Calculated properties

compound, case, method, remark, "theoretical band gap of the thin slab at the transition state, including surface states [eV]"
SiO₂(101) surface in the α-cristobalite phase with a silanol number of 4.9 OH/nm² (single silanols), "etch step (*O)GeF3 + HF(g) → *OH + GeF4(g) (HF breaking the last Ge-O back bond; once the site has reacted with 2 HF; Ge in place of the reacting Si atom; the site also has a dative bond to *OH), 1.63 nm² slab model", HSE06-D3(BJ)//r2SCAN+rVV10, the reference surface relaxed to a lower form; the saddle covers only part of the step, 7.09